DFT results

The vacancy–B complex (V_Si–B_Si) in 3C-carborundum (3C polytype, charge -1, spin 1, about Cs symmetry, nucleus: Si with 4 C at 1.84 to 1.90 Å, 1.84 Å from the atom with the most spin) was studied in r2SCAN on HSE06 geometries (remark: the ground state is unsure; may be spin-contaminated; the isotropic part lacks core polarization), where its ²⁹Si Fermi contact term equals 15.0 MHz and its ²⁹Si anisotropic hyperfine parameter b (with A∥ = a + 2b) equals 0.18 MHz.